Computed values

Q: What does HLE17 give for tetragonal GeHfO3 (P4mm, No. 99)?
A: The optical transition energy (median) is 6.891 eV.

Task: estimate the HSE result for monoclinic MnZnSnAgSe4 (C2, No. 5) (parallel spin alignment).
Answer: maximum local spin moment 4.225 μB

Q: What does GLLB-SC give for trigonal Mo2SSe2Te (P3m1, No. 156) (+2% isotropic strain within the (0001) plane)?
A: The calculated electronic band gap is 0.30 eV.

Q: What does r2SCAN+rVV10 give for trigonal Hf3SSe2Te3 (P3m1, No. 156) (-1.6% isotropic strain within the (0001) plane)?
A: The mean atomic volume is 26.8 Å^3/atom.